diffusion of the interstitial B along the Σ7 (321)[-111] symmetric tilt grain boundary in CsCl-type NiAl / DFT (r2SCAN) (remark: not checked against measurements) / segregation energy relative to the same defect in bulk NiAl (negative = favourable) -2.80 eV
diffusion of the interstitial O along the coincidence interface of NiAl(110) with O-terminated α-quartz SiO2(0001), matched at 15:8 surface cells, rotated by 30°, SiO2 strained by 2.9% and 0.8% / RPBE (remark: the same calculation in r2SCAN missed its lab check; an idealized interface; some host atoms leave their sites in the lowest form) / segregation energy relative to the same defect in bulk NiAl (negative = favourable) -3.08 eV